* Ag(111) surface carrying 3.5 adsorbed fluorine atoms per nm², with no termination before adsorption, 0.86 nm² supercell: r2SCAN+rVV10 n_bb,broken per simulation cell 0
* VAl3 [I4/mmm], D022 structure, in tension along [001], other stresses relaxed: r2SCAN meta-GGA (remark: run without spin, though a magnetic state lies lower at the highest stress; past the first instability in r2SCAN) transverse strain ε_[100] under an applied tensile strain of 32.5% -1.8 %
* ScCl2(NiPr2) → ScCl(NiPr2) + Cl (gas phase): ωB97M-V//ωB97X-D3(BJ) (remark: not checked against measurements) 0 K bond dissociation energy 5.37 eV
* Si vacancy near the pseudomorphic Si/Si0.75Ge0.25(001) interface, d = 2.1 Å from interface 1 into Si0.75Ge0.25, NN: 4 Si: HSE06 hybrid DFT (remark: one site in one model; this method missed its lab check) one third of the trace of the 29Si hyperfine tensor A, atom with the most spin, charge state -1 -355.4 MHz
* the reaction CH3OH* + F* → CH3O* + HF* on Rh(111) precovered with 9.9 F per nm², 1.01 nm² cell: harmonic transition-state theory on optB88-vdW//rev-vdW-DF2 (remark: the same calculation in rev-vdW-DF2 missed its lab check on clean surfaces' barriers; an adsorbed state may be short-lived) lg(k_rev/s⁻¹) at 300 °C, site-normalised, unit coverages 3.2
* gas-phase dissociation MgCp(OtBu) → MgCp + OtBu: PBE0-D3(BJ)//ωB97X-D3(BJ) (remark: not checked against measurements) 0 K bond dissociation energy 3.90 eV
* wurtzite GaN [P63mc], As on N's site next to F on N's site, net spin 1 μB at charge +1 and 0 μB at charge 0: r2SCAN meta-GGA (remark: one charge is never the lowest (negative U); such energies were too low in their lab check) vertical defect-to-conduction-band transition energy, initial charge 0 1.82 eV, classical (Franck-Condon) emission energy for radiative hole capture at charge 0 0.54 eV
* CH3OH* → CH3* + OH* on CH2CHCHCH2/Mo(110) (CH2CHCHCH2 precoverage = 1.8 nm⁻²), supercell area of 1.12 nm²: rev-vdW-DF2 (remark: this method missed its lab check on clean surfaces' barriers; the layer has a lower arrangement that the search missed; any barrier to entering the layer is left out) E_TS − E(gas-phase reactant) 0.27 eV
* 4H-SiC, (Cl(C) + P(C)) complex, 4H polytype, charge -1, spin 1/2, on the hexagonal site of C and the quasi-cubic site of C, about C1 symmetry, nucleus: Si with 4 C at 1.88 to 1.89 Å, 2.68 Å from the atom with the most spin: r2SCAN on HSE06 geometries (remark: probably depends on the cell's size; rough, as it's sensitive to the k-mesh; the isotropic part lacks core polarization) ²⁹Si isotropic hyperfine coupling constant -35.3 MHz, anisotropic ²⁹Si hyperfine constant b (A∥ = a + 2b) -1.70 MHz
* bilayer of GaSe-type Ga2SSe (Se-Ga-Ga-S from the bottom) on GaSe in AbbA BaaB stacking, anion positions in capital letters, lowest plane first, strained to remove the lattice mismatch: HSE06-D3(BJ) on r2SCAN+rVV10 geometries (remark: not checked against measurements) Δφ (electrostatic potential in vacuum, above minus below) -214.9 mV
* reaction Ni(CH2CHCH2)(Cp)* → Ni(CH2CHCH)(Cp)* + H* on Ni/Si-terminated NiSi(111) precovered with 2.6 N(CH3)2 per nm², supercell area of 1.16 nm²: r2SCAN+rVV10//rev-vdW-DF2 (remark: the same calculation in rev-vdW-DF2 missed its lab check on clean surfaces' barriers; the layer rearranges into a higher form than its reference, and a lower one may exist; the barrier may be too low, as DFT didn't follow the whole path) intrinsic activation energy of the surface step, from the adsorbed reactant 1.28 eV
* amorphous In-Ga-Zn-O (In:Ga:Zn = 2:3:1), O atom (neighbours Zn at 2.06 Å (which has 5 O), In at 2.14 Å (5 O), In at 2.17 Å (6 O), In at 2.30 Å (6 O)), pristine structure from quench run 8, 1 eV line broadening, absolute energy scale set by the measured peak of ZnO: LAK with a full core hole on r2SCAN geometries (remark: not checked against measurements; a learned potential made the glass) maximum cross-section σ_max of the 1st of 3 O K-edge absorption peaks 1.27 Mb, O K-edge XANES peak height (absolute cross section, 2nd of 3 peaks) 0.65 Mb, absolute height of the 3rd of 3 oxygen K-edge absorption peaks 0.37 Mb
* β-Si3N4(0001) with 6.0 Si-H and 6.0 NH per nm², recoil ejection of SiH from the surface, kick along the outward normal to the group SiH as a whole, which has 3 Si-N bonds to the surface and whose Si lies 1.16 Å below the highest atom, 1.50 nm² cell at 0 K, one trajectory after a recoil of 19.9 eV, the departing fragment being the kicked atoms with any ligands that hung on them, less any that have broken away: r2SCAN molecular dynamics (remark: may be off, as the trajectory didn't conserve energy well) restoring force acting on the outgoing fragment, t = 4.74 fs 7.59 eV/Å, restoring force acting on the outgoing fragment, t = 9.6 fs 9.47 eV/Å, restoring force acting on the outgoing fragment, t = 15.49 fs 7.82 eV/Å, restoring force acting on the outgoing fragment, t = 23.19 fs 7.27 eV/Å, restoring force acting on the outgoing fragment, t = 34.41 fs 5.45 eV/Å, restoring force acting on the outgoing fragment, t = 196.7 fs -1.66 eV/Å
* reaction Ti(N(CH3)2)3(Cp)* → Ti(CH3NCH2)(N(CH3)2)2(Cp)* + H* on Si-terminated C54-TiSi2(111) precovered with 2.8 (Cp) per nm², supercell area of 1.82 nm²: r2SCAN+rVV10//rev-vdW-DF2 (remark: the same calculation in rev-vdW-DF2 missed its lab check on clean surfaces' barriers) intrinsic activation energy of the surface step, from the adsorbed reactant 1.11 eV, E_TS − E(gas-phase reactant) 0.35 eV
* gaseous c-C4F8, name: octafluorocyclobutane: G0W0@ωB97X-D3(BJ)//ωB97X-D3(BJ) E_B of occupied level 1 (numbered from the HOMO, degenerate levels grouped) 12.4 eV, E_B of occupied level 2 (numbered from the HOMO, degenerate levels grouped) 14.3 eV, E_B of occupied level 3 (numbered from the HOMO, degenerate levels grouped) 16.1 eV, E_B of occupied level 4 (numbered from the HOMO, degenerate levels grouped) 16.5 eV, E_B of occupied level 5 (numbered from the HOMO, degenerate levels grouped) 17.0 eV, E_B of occupied level 6 (numbered from the HOMO, degenerate levels grouped) 17.7 eV
* fluorinated m-HfO2(001) with 7.6 bridging F/nm², O atom (bonded to C, and to Hf of the surface) of intact adsorbed CO2, adsorbed at an areal density of 0.95/nm²: HSE06 ΔSCF on r2SCAN+rVV10 geometries (remark: its lab check passed, but had no case like this; one of several forms of this termination; the surface is metastable, as it has a lower form) O 1s core-level binding energy (CLBE, from the surface's pre-adsorption vacuum level, aligned to one measured peak) 541.13 eV, oxygen 1s core-electron binding energy shift (ΔCEBE) from the same level in the substrate 4.65 eV
* amorphous In-Ga-Zn-O (In:Ga:Zn = 10:1:1), Ga atom (bonded to 4 O; 3.66 Å from the defect) at an O vacancy holding two H (charge 0; as two H on metals; the missing O was bonded to 3 In and 1 Ga; nearest metals Ga at 1.8 Å, In at 2.3 Å, In at 2.4 Å, In at 2.5 Å and In at 3.6 Å): r2SCAN meta-GGA (remark: not checked against measurements; a learned potential made the glass; includes a lasting rearrangement of the glass; with the core hole its sign may differ) Ga 1s BE shift (initial state only) vs. mean Ga BE of the defect-free film 0.24 eV, initial-state Ga 1s core-level binding energy shift relative to the same atom in the defect-free structure -0.14 eV
* N2 on Ru(0001) with 1.3 dmpd nm⁻² preadsorbed, 1.59 nm² cell, dmpd: 2,4-dimethylpentadienyl: optB88-vdW//rev-vdW-DF2 (remark: the same calculation in rev-vdW-DF2 missed its lab check on clean surfaces) adsorption energy E_ads (negative = bound) -0.73 eV
* the gas-phase ligand exchange Zr(C2H5)Cl3 + Zn(C2H5)2 → Zr(C2H5)2Cl2 + Zn(C2H5)Cl: ωB97X-D3(BJ) Zr-C bond length in the first product (bond formed by the reaction) 2.19 angstrom, BO_Mayer(Zr–C) of the new bond in product 1 0.99, Hirshfeld partial charge on the Zr atom of the first product 0.58 e, length of the new zinc–chlorine bond in the second reaction product 2.11 angstrom, MBO of the newly formed Zn–Cl bond in product 2 1.02, Hirshfeld atomic charge of Zn in the second reaction product 0.50 e
* clean W(110), band of the up-and-down vibration of H bonded to three W (mixed with the in-plane vibration of H bonded to three W; one mode per cell) at the reacting site after the step EtSH → SEt* + H* (EtSH dissociates at a bond to H), 1.1 nm² surface cell: rev-vdW-DF2 (remark: not checked against measurements; the product may have lower forms) out-of-plane IR intensity per cell 0.0 km/mol
* GaAs, point defect Pt(i), charge +1, spin 1/2, about C1 symmetry, nucleus: Ga with 4 As at 2.41 to 2.75 Å and 1 Pt at 2.49 Å, 2.75 Å from the atom with the most spin: r2SCAN on HSE06 geometries (remark: the isotropic part lacks core polarization; in a test radical the isotropic part was over 25% off the all-electron value) A_iso(⁶⁹Ga) -17.9 MHz, Ga-69 dipolar hyperfine constant A_dip (A∥ = A_iso + 2A_dip) -3.59 MHz
* gaseous CoCp(chd), name: (1,3-cyclohexadiene)(cyclopentadienyl)cobalt: ωB97M-V//ωB97X-D3(BJ) Co 3d contribution to the hole orbital after ionisation without geometry relaxation 87 %, C 2p contribution to the hole orbital after ionisation without geometry relaxation 9 %, rms radius of the orbital vacated by ionization without geometry relaxation 1.1 angstrom
* calcium and hafnium co-doped AlN, hexagonal BN-like polymorph with planarity enforced, 8.33% and 8.33% of cation sites respectively, epitaxial constraint: wurtzite-phase (0001), biaxial strain +2%, single quasirandom configuration, Al40Ca4Hf4N48: DFT-LDA (remark: not checked against measurements) unit-cell dimension a 3.249 angstrom, c-axis length 4.381 angstrom
* Ge DB backed by three Ge atoms near the Ge(001)/GeO2 interface, 1.5 Å into the Ge from interface 2, total charge 0, reaction: Ge• + H2O → Ge-OH + H: HISS (remark: one path at one site in one model; the end is hardly a minimum; the climb out of an intermediate well exceeds this barrier; more than one step, with one saddle converged; not checked against measurements) reverse barrier 0.06 eV
* gaseous GaMe2(iPr-amd), name: (N,N'-diisopropylacetamidinato)dimethylgallium: ωB97M-V//ωB97X-D3(BJ) (remark: not checked against measurements) ionisation energy (vertical) 7.53 eV, IP_ad 7.23 eV
* elementary step WO2Cl2* → WO2Cl* + Cl* on the Si termination of tetragonal WSi2(112) at 12.9 nm⁻² O precoverage, supercell area of 1.24 nm²: rev-vdW-DF2 (remark: the surface itself rearranges; may include a further rebuilding of the surface) W-Cl bond length in the transition state (breaking bond) 2.82 angstrom, magnitude of the imaginary frequency at the transition state in the rigid-slab approximation 47 cm⁻¹, net adsorbate charge at the transition state from Bader analysis -1.01 e, ZPE correction to the forward barrier 0.00 eV
* zirconium segregated at the Cu(001)∥TiN(001) coincidence interface, solute occupying an Cu site 2.7 Å from the interface plane, one per 0.83 nm², surface cells matched 13:9, rotated by 33.7°, TiN strained 1.5% and 1.5%: r2SCAN meta-GGA (remark: not checked against measurements; an idealized interface, with no sites tried inside the TiN) ΔE_seg (bulk Cu substitutional reference, negative = exothermic segregation) -1.10 eV
* monoclinic ZrO2 [P21/c], Ga on Zr's site next to a vacancy of O, charge 0, spin 1/2, on the O site with 3 Zr at a mean 2.09 Å, about C1 symmetry, nucleus: Zr with 6 O at 2.04 to 2.26 Å, with the most spin: r2SCAN on HSE06 geometries (remark: hardly checked against measurements for such a metal; this charge is never the stable one; the orbital term is left out, and may be large; the isotropic part lacks core polarization; in a test radical the isotropic part was over 25% off the all-electron value) b(⁹¹Zr) (axial hf coupling, A∥ = a + 2b) -12.2 MHz
* single O atom inserted into amorphous Ni50Zr50, one cell, most favorable site, Zr–2.25/2.32/2.33/2.33/2.33/2.35 Å: r2SCAN meta-GGA (remark: a most stable site has a host atom moved to another place, and a lower one may have been missed; a learned potential made the glass) Bader effective charge of O -1.46 e, approximate partial atomic volume of oxygen 2.1 Å³, Δr_max over all host atoms (found for Ni) 4.05 angstrom
* AlN, (Hf(Al) + S(N)) complex, charge 0, spin 1, about C3v symmetry, nucleus: N with 3 Al at 1.84 to 1.86 Å and 1 Hf at 2.10 Å, 2.1 Å from the atom with the most spin, mean of 3 alike: HSE06 hybrid DFT PAW-sphere p spin population of the atom 0.006 electrons
* 2H-MoSe2 (P63/mmc) with a substitutional F_Se density of 3.2×10²⁰ cm⁻³ (1% of the Se sublattice), bulk vdW solid, neutral dopant array, undoped-host lattice parameters from r2SCAN+rVV10, site point group m, SOC off: r2SCAN on r2SCAN+rVV10 geometries (remark: not checked against measurements; another form is close in energy, and other methods may prefer it) energy of the conduction valley at 0.25 along K→H above the CBM, undoped host 0.179 eV, shift on doping of the conduction valley located 0.25 of the way from K to H relative to the conduction band minimum -0.026 eV, depth of the K valence valley below the VBM, undoped host 0.322 eV, doping-induced change in the K valence valley depth beneath the valence band top 0.002 eV
* HfB2 [#191], interstitial vanadium: RPBE on r2SCAN geometries (remark: not checked against measurements; may not be converged with the cell's size; it pushes an atom of B off its site) solution energy of V relative to bulk V 10.47 eV